{"compound": "La₂Pd₄BiSb₃", "space_group": "P4̄m2", "method": "r²SCAN", "ΔHf [eV per atom]": -0.9}